Simulation summary

With HSE06, we obtain for Ni2SiO4 (Fd-3m) (+3% biaxial strain in the (001) plane) a net moment of 0.6 μB/atom.

With LDA, we obtain for Ti<sub>2</sub>Co (I4/mmm) (+1.2% uniaxial strain parallel to [110]) a net moment of 0.0 μB/atom.

Calculations on FeGe<sub>2</sub> (iron digermanide) (P4/mmm) (antiferromagnetic order between adjacent (001) planes) with PBEsol yield a net moment of 0.0 μB/atom.

With PBEsol, we obtain for CoPt<sub>2</sub>Cu<sub>2</sub> (P-3m1) a net moment of 0.4 μB/atom.

Calculations on FeMg6Ge2 (P-62m) with HSE03 (remark: doubtful: the run may have ended in a false, metastable or unconverged electronic or spin state) yield a net moment of 0.2 μB/atom.

With r2SCAN, we obtain for NiPt (Pmma) (pressure: 9 GPa) a net moment of 0.6 μB/atom. Experiment gives NiPt (disordered, Fm-3m) at ambient pressure a saturation moment per atom of 0.25 μB (disordered, vibrating sample magnetometer).

Calculations on Mn<sub>3</sub>Sn (P6<sub>3</sub>/mmc) with r2SCAN yield a net moment of 2.8 μB/atom.

Calculations on Ti<sub>2</sub>CoAl<sub>3</sub> (P6<sub>3</sub>/mmc) with PBEsol yield a net moment of 0.3 μB/atom.

With SOGGA, we obtain for Mn3Ge (P63/mmc) (at 16 GPa) a net moment of 1.0 μB/atom. As measured, Mn3Ge (D0_22, I4/mmm) at ambient pressure has a saturation moment per atom of 0.23 μB (298 K, composition Mn3.4Ge).

With OFR2, we obtain for Au<sub>6</sub>Mn<sub>5</sub> (Immm) a net moment of 0.4 μB/atom.

Calculations on Sr<sub>3</sub>NiNb<sub>2</sub>O<sub>9</sub> (strontium nickel niobate) (P-3m1) with HSE06 yield a net moment of 0.1 μB/atom.

Calculations on PuGe3 (P4/mmm) with HSE06 yield a net moment of 0.0 μB/atom.

Calculations on PdMn (P4/mmm) with MVS yield a net moment of 0.0 μB/atom.

Calculations on VCo<sub>2</sub>Pt (P4/mmm) with optB86b-vdW+SOC (remark: doubtful) yield a net moment of 0.2 μB/atom.

With LDA, we obtain for EuAu (Cmcm) a net moment of 3.5 μB/atom.

Calculations on Mn<sub>2</sub>NbB<sub>4</sub> (Immm) with PBEsol yield a net moment of 0.5 μB/atom.